Simulation summary

Calculations on the Nb-Pt-Al compound Nb6PtAl in #200 with HSE03 yield a DOS within ~0.4 eV of EF of 1.054 states/eV per atom.
With GAM, we obtain for the (1 1 0) facet of HgGeSb2 in #122 (6.7 Å thick film) a calculated bandgap of 0.0 eV.
Calculations on a Mo(Sc) center (next to 3 C) in Sc8C3O in #166 (1-in-16 replacement) with vdW-DF yield a DOS within ~0.4 eV of EF of 0.694 states/eV per atom.
With r²SCAN, we obtain for a V(Pd)⁰ center (site 5 of 5) in Pd12In3Sb (palladium indium antimonide) in #123 (simulation box of 32 atoms) a DOS within ~0.4 eV of EF of 0.565 states/eV per atom.
Calculations on RbCuMnTe2 (rubidium copper manganese telluride) in #22 with DFT-LDA yield a total magnetic moment per atom of 1.0 μ_B/atom.
Calculations on the Pt-Hf-In compound Pt12HfIn7 in #156 (pair in the middle configuration) with HSE yield a DOS within ~0.4 eV of EF of 0.191 states/eV per atom.
Calculations on the (11-20) facet of RbScTe2 (rubidium scandium telluride) in #166 (6.4 Å thick film) with HISS yield a calculated direct band gap of 1.982 eV.
With rSCAN, we obtain for Sr4SiGeO8 in Cmmm an electron band mass of 0.45 m_e.
Calculations on an Al(Sc) center in YSc2N3 (yttrium scandium nitride) in #164 (1-in-8 replacement) with vdW-DF yield a DOS within ~0.4 eV of EF of 0.026 states/eV per atom.
Calculations on a Mg(Bi) center (site 1 of 2) in MnBi2GeS6 in #146 (1-in-6 replacement) with SevenNet-l3i5 (machine-learned potential) (remark: not the ground state) yield a substitution energy of -1.6 eV.
With HSE, we obtain for the (11-20) facet of K2Na2HgAs2 (potassium sodium mercury arsenide) in #166 (13.3 Å thick film) an electron affinity (EA) of 2.5 eV.
Calculations on the (1 1 0) facet of HfTaW2Si2 (hafnium tantalum tungsten silicide) in #42 (4.4 Å thick film) with HSE yield a DOS within ~0.2 eV of EF of 0.473 states/eV per atom.
With HSE12s, we obtain for the Sr-La-Ag compound SrLa5Ag6 in #65 a DOS within ~0.4 eV of EF of 0.789 states/eV per atom.
With r²SCAN, we obtain for the (1 0 1) facet of PdSe (palladium selenide) in #131 (6.3 Å thick film) an electron affinity (EA) of 4.9 eV.
With HSE, we obtain for a Sb(Sn) center in A15 V3Sn in #223 (1-in-8 replacement) (remark: doubtful: it includes the strain energy of another functional's geometry) a substitution energy of -0.9 eV.
With DFT-LDA, we obtain for AgCuHgSiS4 in #82 (remark: doubtful: it includes the strain energy of another functional's geometry) a formation energy per atom of -0.5 eV atom⁻¹.
Experiment gives bulk InP (F-43m) a band gap of 1.35 eV (300 K). With HSE, we obtain for the (0 0 1) facet of InP (indium phosphide) in #136 (18.7 Å thick film) a calculated direct band gap of 1.481 eV.
Calculations on a Mo(Sc) center (site 3 of 3) in Sc5S6 (scandium sulfide) in #12 (1-in-15 replacement) with PET-OMAD-S (machine-learned potential) yield a substitution energy of 4.0 eV.
Calculations on a La(Y) center (site 1 of 2) in Y3Sc2InN6 (yttrium scandium indium nitride) in #12 (1-in-9 replacement) with DD-r2SCANH (remark: doubtful: the cells may differ in a second way, such as a distortion that only some of them made, so their differences needn't come from the stated change) yield a calculated maximum bandgap in the neighbourhood of the Fermi energy of 1.805 eV and a calculated electronic gap between occupied and empty levels of 1.805 eV.
Calculations on a Pd(i)⁰ center in Hf-Pd compound Hf2Pd in #227 (simulation box of 24 atoms) with r²SCAN yield a DOS within ~0.4 eV of EF of 0.901 states/eV per atom.
With GGA-PBEsol, we obtain for the (1 1 0) facet of pyrite-type GeN2 in #205 (5.0 Å thick film) a surface energy of 2.4 J/m².
Calculations on the (110) surface of vacancy-ordered double perovskite Rb2PdBr6 in Fm-3m (7.3 Å film) with HISS yield an ionisation energy of 7.7 eV.
With optB86b-vdW, we obtain for FeRu2Sn3 in Imma a DOS within ~0.4 eV of EF of 0.662 states/eV per atom, a spin polarization near EF of -32.61 % and a largest atomic spin magnetic moment of 2.503 Bohr magnetons.
With MS-B86bl, we obtain for Ba2AgGa4Ge3 (barium silver gallium germanide) in #115 a DOS within ~0.4 eV of EF of 0.354 states/eV per atom.